With r²SCAN, we obtain for Sn₂Pd₄SrBa in P6̄m2 an electronic density of states N(EF) with SO coupling of 0.56 per eV per atom.
With r²SCAN+rVV10, we obtain for GeIrSe₄ in C2/m an electronic density of states N(EF) with SO coupling of 0.74 per eV per atom.
With r²SCAN, we obtain for Pt₃La₂Ge in Fmmm an electronic density of states N(EF) with SO coupling of 0.37 per eV per atom.
With r²SCAN, we obtain for AuV₁₂Ge₃ in Pmmm an electronic density of states N(EF) with SO coupling of 0.94 per eV per atom.
With r²SCAN, we obtain for Ba2AuZn in Amm2 an electronic density of states N(EF) with SO coupling of 0.78 per eV per atom.
With r²SCAN+rVV10, we obtain for Al₂BaSb₂ in R3̄m an electronic density of states N(EF) with SO coupling of 0.03 per eV per atom.
Calculations on B2 TiPt in Pm-3m with r²SCAN yield an electronic density of states N(EF) with SO coupling of 1.22 per eV per atom and a cohesive energy per atom with spin-orbit coupling (SOC) of 5.72 eV/atom.
Calculations on Au₅Cu₄Fe in P4/mmm with r²SCAN yield an electronic density of states N(EF) with SO coupling of 0.38 per eV per atom.
Calculations on NpRb₁₂O₇ in R3̄ with r²SCAN+rVV10 yield an electronic density of states N(EF) with SO coupling of 0.10 per eV per atom.
Calculations on ThCe₂Cs₃S₆ in C2/m with r²SCAN+rVV10 yield an electronic density of states N(EF) with SO coupling of 0.53 per eV per atom.
With r²SCAN+rVV10, we obtain for CaSb in P6₃/mmc an electronic density of states N(EF) with SO coupling of 0.30 per eV per atom.
With r²SCAN, we obtain for ZnNi₉Hf₂ in P4/mmm an electronic density of states N(EF) with SO coupling of 0.42 per eV per atom and a cohesive energy per atom with spin-orbit coupling (SOC) of 4.91 eV/atom.
With r²SCAN, we obtain for Ga₂AuZr₂ in C2/m an electronic density of states N(EF) with SO coupling of 0.36 per eV per atom.
With r²SCAN, we obtain for PtNi₃La₂Ge₄ in P4̄m2 an electronic density of states N(EF) with SO coupling of 0.52 per eV per atom.
Calculations on HfZrAu2Ga2 in P-6m2 with r²SCAN yield an electronic density of states N(EF) with SO coupling of 0.30 per eV per atom.
Calculations on Bi₃Sc₄Sb in P2/c with r²SCAN+rVV10 yield an electronic density of states N(EF) with SO coupling of 0.16 per eV per atom.
With r²SCAN, we obtain for AlV₁₂Sb₃ in Pmmm an electronic density of states N(EF) with SO coupling of 0.88 per eV per atom.
With r²SCAN, we obtain for Au₅Ag in P4/mmm an electronic density of states N(EF) with SO coupling of 0.28 per eV per atom.
With r²SCAN, we obtain for SnCuNiMg in F4̄3m an electronic density of states N(EF) with SO coupling of 0.28 per eV per atom.
Calculations on Zn₂AuHf in F4̄3m with r²SCAN yield an electronic density of states N(EF) with SO coupling of 0.30 per eV per atom.
Calculations on IrScSi₂ in Pnma with r²SCAN yield an electronic density of states N(EF) with SO coupling of 0.14 per eV per atom and a cohesive energy per atom with spin-orbit coupling (SOC) of 5.85 eV/atom.
Calculations on IrCrCuO₆ in P3̄1c with r²SCAN yield an electronic density of states N(EF) with SO coupling of 0.23 per eV per atom and a cohesive energy per atom with spin-orbit coupling (SOC) of 4.56 eV/atom.
Calculations on Sn₂Ti₄BN in P3̄m1 with r²SCAN yield an electronic density of states N(EF) with SO coupling of 0.44 per eV per atom.
With r²SCAN, we obtain for Pt₈LaCaB₂ in P6/mmm an electronic density of states N(EF) with SO coupling of 0.31 per eV per atom and a cohesive energy per atom with spin-orbit coupling (SOC) of 5.78 eV/atom.